Relaxed structures from a DFT study of TaCl5 adsorbed on Al-terminated Al3Ta(110) precovered with 4.3 I per nm²

They can include metastable forms and reference structures, such as a clean host or a free molecule. Learned potentials proposed many of the starting structures, and made any amorphous part.

A slab (Al66Cl5I6Ta19), relaxed in rev-vdW-DF2 with the first 48 atoms held:
96
Lattice="10.8783 0 0 -2.7196 12.8247 0 0 0 30" pbc="T T F"
Al 1.36 2.138 6
Al 4.079 2.138 6
Al 6.799 2.138 6
Al 9.518 2.138 6
Al -1.36 6.412 6
Al 1.36 6.412 6
Al 4.079 6.412 6
Al 6.799 6.412 6
Al -1.36 10.687 6
Al 1.36 10.687 6
Al 4.079 10.687 6
Al 6.799 10.687 6
Al 0 0 7.36
Ta 2.72 0 7.36
Al 5.439 0 7.36
Ta 8.159 0 7.36
Ta 0 4.275 7.36
Al 2.72 4.275 7.36
Ta 5.439 4.275 7.36
Al 8.159 4.275 7.36
Al 0 8.55 7.36
Ta 2.72 8.55 7.36
Al 5.439 8.55 7.36
Ta 8.159 8.55 7.36
Al 1.36 2.138 8.72
Al 4.079 2.138 8.72
Al 6.799 2.138 8.72
Al 9.518 2.138 8.72
Al -1.36 6.412 8.72
Al 1.36 6.412 8.72
Al 4.079 6.412 8.72
Al 6.799 6.412 8.72
Al -1.36 10.687 8.72
Al 1.36 10.687 8.72
Al 4.079 10.687 8.72
Al 6.799 10.687 8.72
Ta 0 0 10.079
Al 2.72 0 10.079
Ta 5.439 0 10.079
Al 8.159 0 10.079
Al 0 4.275 10.079
Ta 2.72 4.275 10.079
Al 5.439 4.275 10.079
Ta 8.159 4.275 10.079
Ta 0 8.55 10.079
Al 2.72 8.55 10.079
Ta 5.439 8.55 10.079
Al 8.159 8.55 10.079
Al 1.355 2.13 11.415
Al 4.081 2.139 11.448
Al 6.796 2.142 11.439
Al 9.522 2.129 11.411
Al 1.364 6.403 11.421
Al 4.08 6.408 11.423
Al 6.8 6.406 11.425
Al 9.513 6.403 11.424
Al -1.355 10.679 11.423
Al 1.364 10.686 11.429
Al 4.076 10.685 11.429
Al 6.792 10.679 11.424
Ta 2.722 0.011 12.74
Ta 8.153 0.012 12.742
Ta -0.002 4.27 12.74
Ta 5.438 4.293 12.749
Ta 2.721 8.56 12.72
Ta 8.159 8.561 12.717
Al 2.718 4.285 13.002
Al 8.157 4.287 12.993
Al 0.001 8.571 12.987
Al 5.44 8.563 12.98
Al 8.159 12.815 12.978
Al 5.436 0.041 13.102
Al 1.369 2.115 14.118
Al 9.507 2.116 14.106
Al -1.344 6.427 14.135
Al 1.332 6.425 14.125
Al 4.095 6.423 14.132
Al 6.787 6.426 14.14
Al -1.372 10.688 14.136
Al 1.373 10.686 14.142
Al 4.072 10.683 14.142
Al 6.818 10.685 14.139
Al 4.076 2.174 14.193
Al 6.788 2.171 14.172
I -0.041 1.701 16.482
Cl 7.23 2.676 16.466
I 8.185 6.383 16.543
I 2.67 6.592 16.526
I 5.593 10.172 16.518
I -0.094 10.331 16.535
Cl 2.902 12.64 16.667
I 3.708 2.75 16.919
Ta 5.942 1.48 18.279
Cl 7.906 0.583 19.04
Cl 6.12 3.483 19.431
Cl 4.528 0.501 19.785

A slab (Al66Cl5I6Ta19), relaxed in rev-vdW-DF2 with the first 48 atoms held:
96
Lattice="10.8783 0 0 -2.7196 12.8247 0 0 0 30" pbc="T T F"
Al 1.36 2.138 6
Al 4.079 2.138 6
Al 6.799 2.138 6
Al 9.518 2.138 6
Al -1.36 6.412 6
Al 1.36 6.412 6
Al 4.079 6.412 6
Al 6.799 6.412 6
Al -1.36 10.687 6
Al 1.36 10.687 6
Al 4.079 10.687 6
Al 6.799 10.687 6
Al 0 0 7.36
Ta 2.72 0 7.36
Al 5.439 0 7.36
Ta 8.159 0 7.36
Ta 0 4.275 7.36
Al 2.72 4.275 7.36
Ta 5.439 4.275 7.36
Al 8.159 4.275 7.36
Al 0 8.55 7.36
Ta 2.72 8.55 7.36
Al 5.439 8.55 7.36
Ta 8.159 8.55 7.36
Al 1.36 2.138 8.72
Al 4.079 2.138 8.72
Al 6.799 2.138 8.72
Al 9.518 2.138 8.72
Al -1.36 6.412 8.72
Al 1.36 6.412 8.72
Al 4.079 6.412 8.72
Al 6.799 6.412 8.72
Al -1.36 10.687 8.72
Al 1.36 10.687 8.72
Al 4.079 10.687 8.72
Al 6.799 10.687 8.72
Ta 0 0 10.079
Al 2.72 0 10.079
Ta 5.439 0 10.079
Al 8.159 0 10.079
Al 0 4.275 10.079
Ta 2.72 4.275 10.079
Al 5.439 4.275 10.079
Ta 8.159 4.275 10.079
Ta 0 8.55 10.079
Al 2.72 8.55 10.079
Ta 5.439 8.55 10.079
Al 8.159 8.55 10.079
Al 1.362 2.123 11.441
Al 4.075 2.144 11.43
Al 9.531 2.12 11.413
Al 1.366 6.411 11.419
Al 4.086 6.426 11.419
Al 6.789 6.411 11.395
Al 9.513 6.392 11.4
Al -1.361 10.696 11.399
Al 1.365 10.706 11.438
Al 4.076 10.684 11.431
Al 6.791 10.694 11.405
Al 6.798 2.132 11.454
Ta 0.004 4.267 12.698
Ta 5.455 4.304 12.708
Ta 8.147 8.528 12.712
Ta 5.443 12.809 12.714
Ta 2.719 0.039 12.902
Al 2.735 4.312 12.92
Ta 2.701 8.515 12.932
Al 5.459 0.035 12.975
Al 10.87 0.019 12.976
Al 8.162 4.222 12.989
Al -0.049 8.498 12.994
Al 5.456 8.543 12.997
Al 9.474 2.124 14.112
Al 4.153 2.271 14.14
Al 1.304 6.29 14.13
Al 9.518 6.349 14.088
Al 4.153 6.369 14.122
Al 6.838 6.369 14.081
Al -1.446 10.6 14.082
Al 1.311 10.601 14.096
Al 4.085 10.727 14.134
Al 6.735 10.715 14.086
Al 1.348 2.29 14.23
Al 6.814 2.118 14.254
I 0.619 12.498 15.912
Ta 2.545 8.379 15.988
Cl 4.591 6.98 16.33
Cl 1.411 6.19 16.414
Cl 0.357 9.172 16.357
Cl 3.874 10.459 16.414
I -0.215 1.857 16.485
I 3.32 3.263 16.45
I 8.262 6.105 16.487
I 7.921 10.665 16.49
I 6.843 1.745 16.826
Cl 2.713 8.403 18.386

A slab (Al66Cl5I6Ta19), relaxed in rev-vdW-DF2 with the first 48 atoms held:
96
Lattice="10.8783 0 0 -2.7196 12.8247 0 0 0 30" pbc="T T F"
Al 1.36 2.138 6
Al 4.079 2.138 6
Al 6.799 2.138 6
Al 9.518 2.138 6
Al -1.36 6.412 6
Al 1.36 6.412 6
Al 4.079 6.412 6
Al 6.799 6.412 6
Al -1.36 10.687 6
Al 1.36 10.687 6
Al 4.079 10.687 6
Al 6.799 10.687 6
Al 0 0 7.36
Ta 2.72 0 7.36
Al 5.439 0 7.36
Ta 8.159 0 7.36
Ta 0 4.275 7.36
Al 2.72 4.275 7.36
Ta 5.439 4.275 7.36
Al 8.159 4.275 7.36
Al 0 8.55 7.36
Ta 2.72 8.55 7.36
Al 5.439 8.55 7.36
Ta 8.159 8.55 7.36
Al 1.36 2.138 8.72
Al 4.079 2.138 8.72
Al 6.799 2.138 8.72
Al 9.518 2.138 8.72
Al -1.36 6.412 8.72
Al 1.36 6.412 8.72
Al 4.079 6.412 8.72
Al 6.799 6.412 8.72
Al -1.36 10.687 8.72
Al 1.36 10.687 8.72
Al 4.079 10.687 8.72
Al 6.799 10.687 8.72
Ta 0 0 10.079
Al 2.72 0 10.079
Ta 5.439 0 10.079
Al 8.159 0 10.079
Al 0 4.275 10.079
Ta 2.72 4.275 10.079
Al 5.439 4.275 10.079
Ta 8.159 4.275 10.079
Ta 0 8.55 10.079
Al 2.72 8.55 10.079
Ta 5.439 8.55 10.079
Al 8.159 8.55 10.079
Al 1.355 2.144 11.412
Al 4.083 2.141 11.407
Al 6.799 2.139 11.438
Al 9.522 2.135 11.449
Al 1.361 6.408 11.422
Al 4.081 6.41 11.418
Al 6.804 6.404 11.419
Al 9.518 6.404 11.422
Al -1.365 10.684 11.418
Al 1.368 10.684 11.425
Al 4.082 10.679 11.434
Al 6.792 10.68 11.432
Ta 2.72 0 12.749
Ta 8.15 0 12.749
Ta 5.438 4.29 12.734
Ta 2.725 8.548 12.722
Ta 8.164 8.556 12.715
Ta 0.001 4.276 12.759
Al 2.721 4.305 12.939
Al 10.875 0.007 13.049
Al 8.159 4.277 13.003
Al 0.004 8.559 12.98
Al 5.446 8.559 12.977
Al 5.436 0.013 13.088
Al 1.327 2.184 14.098
Al 4.108 2.182 14.089
Al -1.335 6.415 14.132
Al 1.348 6.415 14.136
Al 4.108 6.42 14.133
Al 6.796 6.427 14.129
Al -1.376 10.662 14.127
Al 1.39 10.664 14.139
Al 9.503 2.102 14.198
Al 6.791 2.181 14.158
Al 4.079 10.667 14.154
Al 6.814 10.677 14.15
Cl 6.699 3.144 16.426
I 2.746 2.198 16.453
I 2.73 6.381 16.533
I 8.244 6.513 16.533
I 5.572 9.992 16.499
I -0.009 10.416 16.529
Cl 6.129 0.047 16.869
I 9.717 1.312 16.868
Ta 7.127 1.608 18.316
Cl 5.139 2.01 19.379
Cl 8.135 3.422 19.354
Cl 5.273 12.821 19.69

A slab (Al66Cl5I6Ta19, net moment 0.3 μB), relaxed in rev-vdW-DF2 with the first 48 atoms held:
96
Lattice="10.8783 0 0 -2.7196 12.8247 0 0 0 30" pbc="T T F"
Al 1.36 2.138 6
Al 4.079 2.138 6
Al 6.799 2.138 6
Al 9.518 2.138 6
Al -1.36 6.412 6
Al 1.36 6.412 6
Al 4.079 6.412 6
Al 6.799 6.412 6
Al -1.36 10.687 6
Al 1.36 10.687 6
Al 4.079 10.687 6
Al 6.799 10.687 6
Al 0 0 7.36
Ta 2.72 0 7.36
Al 5.439 0 7.36
Ta 8.159 0 7.36
Ta 0 4.275 7.36
Al 2.72 4.275 7.36
Ta 5.439 4.275 7.36
Al 8.159 4.275 7.36
Al 0 8.55 7.36
Ta 2.72 8.55 7.36
Al 5.439 8.55 7.36
Ta 8.159 8.55 7.36
Al 1.36 2.138 8.72
Al 4.079 2.138 8.72
Al 6.799 2.138 8.72
Al 9.518 2.138 8.72
Al -1.36 6.412 8.72
Al 1.36 6.412 8.72
Al 4.079 6.412 8.72
Al 6.799 6.412 8.72
Al -1.36 10.687 8.72
Al 1.36 10.687 8.72
Al 4.079 10.687 8.72
Al 6.799 10.687 8.72
Ta 0 0 10.079
Al 2.72 0 10.079
Ta 5.439 0 10.079
Al 8.159 0 10.079
Al 0 4.275 10.079
Ta 2.72 4.275 10.079
Al 5.439 4.275 10.079
Ta 8.159 4.275 10.079
Ta 0 8.55 10.079
Al 2.72 8.55 10.079
Ta 5.439 8.55 10.079
Al 8.159 8.55 10.079
Al 4.076 2.143 11.392
Al 6.788 2.12 11.424
Al 9.514 2.126 11.423
Al 1.354 2.152 11.396
Al 4.092 6.421 11.424
Al -1.36 10.678 11.388
Al 1.365 10.681 11.394
Al 4.084 10.685 11.43
Al 6.797 10.679 11.414
Al 1.354 6.41 11.45
Al 6.796 6.419 11.474
Al 9.513 6.425 11.466
Ta 2.718 0.029 12.709
Ta 5.412 4.25 12.706
Ta -0.015 4.252 12.713
Ta 2.727 8.552 12.714
Ta 8.155 0.004 12.915
Al 8.133 4.227 12.903
Al 0.03 8.494 12.946
Ta 8.174 8.553 12.913
Al 0.026 0.049 12.96
Al 5.406 0.005 12.998
Al 2.696 4.326 12.975
Al 5.44 8.51 13.039
Al -1.294 10.764 14.045
Al 1.359 2.208 14.086
Al 4.052 2.181 14.075
Al 6.738 2.203 14.143
Al 9.539 2.204 14.139
Al 4.009 6.412 14.139
Al 1.385 10.641 14.062
Al 4.036 10.619 14.121
Al 6.821 10.724 14.092
Al 9.551 6.184 14.21
Al 1.354 6.396 14.247
Al 6.676 6.143 14.311
I 8.715 8.202 15.865
Ta 5.425 12.819 15.913
Cl 7.234 11.168 16.322
Cl 6.328 1.567 16.375
Cl 9.844 1.711 16.39
I 8.087 4.755 16.368
Cl 3.935 10.887 16.398
I 2.705 2.477 16.47
I 5.012 7.072 16.516
I 0.217 10.993 16.455
I 1.179 6.394 16.84
Cl 5.449 12.794 18.344

A slab (Al66Cl5I6Ta19), relaxed in rev-vdW-DF2 with the first 48 atoms held:
96
Lattice="10.8783 0 0 -2.7196 12.8247 0 0 0 30" pbc="T T F"
Al 1.36 2.138 6
Al 4.079 2.138 6
Al 6.799 2.138 6
Al 9.518 2.138 6
Al -1.36 6.412 6
Al 1.36 6.412 6
Al 4.079 6.412 6
Al 6.799 6.412 6
Al -1.36 10.687 6
Al 1.36 10.687 6
Al 4.079 10.687 6
Al 6.799 10.687 6
Al 0 0 7.36
Ta 2.72 0 7.36
Al 5.439 0 7.36
Ta 8.159 0 7.36
Ta 0 4.275 7.36
Al 2.72 4.275 7.36
Ta 5.439 4.275 7.36
Al 8.159 4.275 7.36
Al 0 8.55 7.36
Ta 2.72 8.55 7.36
Al 5.439 8.55 7.36
Ta 8.159 8.55 7.36
Al 1.36 2.138 8.72
Al 4.079 2.138 8.72
Al 6.799 2.138 8.72
Al 9.518 2.138 8.72
Al -1.36 6.412 8.72
Al 1.36 6.412 8.72
Al 4.079 6.412 8.72
Al 6.799 6.412 8.72
Al -1.36 10.687 8.72
Al 1.36 10.687 8.72
Al 4.079 10.687 8.72
Al 6.799 10.687 8.72
Ta 0 0 10.079
Al 2.72 0 10.079
Ta 5.439 0 10.079
Al 8.159 0 10.079
Al 0 4.275 10.079
Ta 2.72 4.275 10.079
Al 5.439 4.275 10.079
Ta 8.159 4.275 10.079
Ta 0 8.55 10.079
Al 2.72 8.55 10.079
Ta 5.439 8.55 10.079
Al 8.159 8.55 10.079
Al 1.355 2.131 11.424
Al 4.083 2.129 11.425
Al 6.8 2.135 11.43
Al 9.517 2.134 11.429
Al 1.364 6.405 11.408
Al 4.075 6.406 11.412
Al 6.803 6.414 11.443
Al 9.515 6.417 11.437
Al -1.361 10.682 11.428
Al 1.353 10.681 11.42
Al 4.086 10.676 11.421
Al 6.798 10.68 11.429
Ta 2.717 0.014 12.723
Ta 8.161 0.004 12.724
Ta -0.002 4.293 12.739
Ta 5.437 4.285 12.732
Ta 2.718 8.55 12.727
Ta 8.157 8.563 12.758
Al 0 0.014 12.992
Al 5.44 0.022 12.992
Al 2.72 4.274 12.983
Al 0.001 8.566 12.993
Al 5.436 8.558 13
Al 8.155 4.313 13.085
Al 1.376 2.139 14.136
Al 4.071 2.141 14.139
Al 6.816 2.139 14.143
Al 9.5 2.136 14.139
Al 1.351 6.406 14.099
Al 4.094 6.408 14.109
Al -1.37 10.694 14.146
Al 1.384 10.701 14.125
Al 4.055 10.699 14.127
Al 6.808 10.693 14.149
Al 6.805 6.432 14.182
Al 9.506 6.451 14.167
I 0.037 1.808 16.524
I 5.431 1.809 16.54
I 2.706 6.082 16.481
Cl -0.871 6.777 16.475
I 5.341 10.539 16.53
I 0.102 10.66 16.528
I 6.531 6.049 16.913
Cl 8.201 8.95 18.215
Cl 9.133 4.446 18.699
Ta 8.751 6.739 18.676
Cl -0.138 7.264 19.682
Cl 7.368 6.655 20.493

A slab (Al66Cl5I6Ta19), relaxed in rev-vdW-DF2 with the first 48 atoms held:
96
Lattice="10.8783 0 0 -2.7196 12.8247 0 0 0 30" pbc="T T F"
Al 1.36 2.138 6
Al 4.079 2.138 6
Al 6.799 2.138 6
Al 9.518 2.138 6
Al -1.36 6.412 6
Al 1.36 6.412 6
Al 4.079 6.412 6
Al 6.799 6.412 6
Al -1.36 10.687 6
Al 1.36 10.687 6
Al 4.079 10.687 6
Al 6.799 10.687 6
Al 0 0 7.36
Ta 2.72 0 7.36
Al 5.439 0 7.36
Ta 8.159 0 7.36
Ta 0 4.275 7.36
Al 2.72 4.275 7.36
Ta 5.439 4.275 7.36
Al 8.159 4.275 7.36
Al 0 8.55 7.36
Ta 2.72 8.55 7.36
Al 5.439 8.55 7.36
Ta 8.159 8.55 7.36
Al 1.36 2.138 8.72
Al 4.079 2.138 8.72
Al 6.799 2.138 8.72
Al 9.518 2.138 8.72
Al -1.36 6.412 8.72
Al 1.36 6.412 8.72
Al 4.079 6.412 8.72
Al 6.799 6.412 8.72
Al -1.36 10.687 8.72
Al 1.36 10.687 8.72
Al 4.079 10.687 8.72
Al 6.799 10.687 8.72
Ta 0 0 10.079
Al 2.72 0 10.079
Ta 5.439 0 10.079
Al 8.159 0 10.079
Al 0 4.275 10.079
Ta 2.72 4.275 10.079
Al 5.439 4.275 10.079
Ta 8.159 4.275 10.079
Ta 0 8.55 10.079
Al 2.72 8.55 10.079
Ta 5.439 8.55 10.079
Al 8.159 8.55 10.079
Al 1.356 2.132 11.427
Al 4.082 2.131 11.425
Al 6.796 2.132 11.427
Al 9.521 2.13 11.428
Al 1.362 6.406 11.427
Al 4.076 6.407 11.427
Al 6.802 6.405 11.427
Al 9.516 6.407 11.428
Al -1.357 10.68 11.426
Al 1.357 10.682 11.428
Al 4.082 10.68 11.427
Al 6.795 10.681 11.426
Ta 2.719 0.009 12.731
Ta 8.158 0.008 12.734
Ta -0.001 4.283 12.733
Ta 5.439 4.285 12.732
Ta 2.719 8.558 12.733
Ta 8.159 8.558 12.732
Al 0 0.021 13.001
Al 5.438 0.021 13.002
Al 2.719 4.297 13.002
Al 8.158 4.296 13.002
Al 0 8.571 13.004
Al 5.439 8.568 12.998
Al 1.373 2.143 14.139
Al 4.061 2.144 14.134
Al 6.812 2.144 14.141
Al 9.504 2.143 14.143
Al -1.346 6.418 14.143
Al 1.345 6.419 14.142
Al 4.093 6.419 14.142
Al 6.785 6.419 14.141
Al -1.373 10.694 14.139
Al 1.374 10.694 14.143
Al 4.065 10.692 14.14
Al 6.816 10.691 14.137
I 5.406 1.929 16.542
I 5.467 10.425 16.539
I 0.023 1.895 16.552
I 2.722 6.195 16.555
I 8.157 6.173 16.554
I -0.008 10.48 16.557
Cl 8.13 1.176 19.232
Cl 2.807 11.025 19.381
Cl 5.101 1.249 20.424
Cl 5.892 11.011 20.427
Ta 4.138 12.544 20.439
Cl 4.2 12.618 22.712
